Computed values

When Cs₄Li₄SSe₃ (Cm) is calculated with PET-MAD-S 1.6 (machine-learned potential), the ΔEf is -1.22 eV per atom. We ran DFT-HSE06 on Be₂Ge₂PSb₃ (C2) and found that its ΔEf is -0.06 eV per atom. When MgSe₂TeZn₂ (Cm) is calculated with MACE-MPA-0 (machine-learned potential), the ΔEf is -0.80 eV per atom. When ScBi4SbTe9 (Cm) is calculated with SevenNet-l3i5+D3(BJ) (machine-learned potential), the ΔEf is -0.38 eV per atom. When SrPt2InSb (P21/m) is calculated with DFT-PBEsol, the ΔEf is -0.76 eV per atom. When B4P3As (P3m1) is calculated with rSCAN (remark: doubtful: it includes the strain energy of another functional's geometry), the ΔEf is -0.36 eV per atom. We ran DFT-PBEsol on Co2Ni3Al2 (C2/m) and found that its ΔEf is -0.34 eV per atom. When Ag₂CoCu₂ (I4/mmm) is calculated with DFT-PBEsol, the ΔEf is 0.17 eV per atom. When As₃Nb₂ (C2/m) is calculated with DFT-r2SCAN, the ΔEf is -0.52 eV per atom. When Ir₅V₄W (P4/mmm) is calculated with PET-OMat-S (machine-learned potential), the ΔEf is -0.46 eV per atom. When Hg₂P₄SiSn (Ama2) is calculated with DFT-PBEsol, the ΔEf is 0.00 eV per atom. We ran OFR2 on Si₄Ti₆Zr (R3̄m) and found that its ΔEf is -0.63 eV per atom. We ran PET-OMat-S (machine-learned potential) on GaInS₃ (P6₁) and found that its ΔEf is -0.64 eV per atom. When a freestanding sheet of MoTe₈Ti₂Zr (P2/m) (1-layer-thick film) is calculated with r2SCAN+rVV10 (remark: not the ground state), the ΔEf is -0.61 eV per atom. When B₄CoFe₁₁ (Pm) is calculated with PET-OMat-S (machine-learned potential), the ΔEf is -0.21 eV per atom. We ran r2SCAN+rVV10 on B₆Co₂₁Ga₂ (Fm3̄m) and found that its ΔEf is -0.14 eV per atom. When Co₂Ni₃RuTa₂ (Amm2) is calculated with rev-vdW-DF2 (remark: doubtful: it includes the strain energy of another functional's geometry), the ΔEf is -0.31 eV per atom. We ran DFT-HSE06 on AsB₄NP₂ (Cm) (remark: doubtful: it includes the strain energy of another functional's geometry) and found that its ΔEf is -0.19 eV per atom. We ran PET-OMAD-S (machine-learned potential) on AlAs₂In₅P₂Sb₂ (Pm) and found that its ΔEf is -0.16 eV per atom. We ran r2SCAN+SOC on Sc5ZrRh4 (P4/mmm) (remark: doubtful: it includes the strain energy of another functional's geometry) and found that its ΔEf is -0.85 eV per atom. When CdCsKPb (Ama2) is calculated with DFT-r2SCAN, the ΔEf is -0.27 eV per atom. We ran r2SCAN-L on HfMgSb (P4/nmm) and found that its ΔEf is -0.46 eV per atom. We ran r2SCAN+rVV10 on a freestanding sheet of delta-gallium selenide (P6₃mc) (1-layer-thick film) (remark: doubtful: it includes the strain energy of another functional's geometry) and found that its ΔEf is -0.63 eV per atom. When Mg₃Pd₂Pt (P4/mmm) is calculated with DFT-PBEsol, the ΔEf is -0.74 eV per atom. When ScCuSnSe2Te (Cmcm) is calculated with r2SCAN+SOC (remark: doubtful: it includes the strain energy of another functional's geometry), the ΔEf is -0.85 eV per atom. We ran GAM on AsCd₂GeP₃Sn (P1) and found that its ΔEf is -0.01 eV per atom. We ran SevenNet-l3i5 (machine-learned potential) on Pd3PtIn4 (Im-3m) and found that its ΔEf is -0.48 eV per atom. When Au₈CuTi (C2/m) is calculated with DFT-PBEsol, the ΔEf is -0.16 eV per atom. We ran MS-B86bl on In5S7 (C2/m) (remark: doubtful: it includes the strain energy of another functional's geometry) and found that its ΔEf is -0.40 eV per atom. When BaBrPSr (R3m) is calculated with DFT-r2SCAN, the ΔEf is -1.88 eV per atom. We ran PET-MAD-S 1.6 (machine-learned potential) on AlC₄CdGe₂Mo₈ (Imm2) and found that its ΔEf is -0.07 eV per atom. When O₈SnZr₃ (P4̄3m) is calculated with DFT-PBEsol, the ΔEf is -3.07 eV per atom.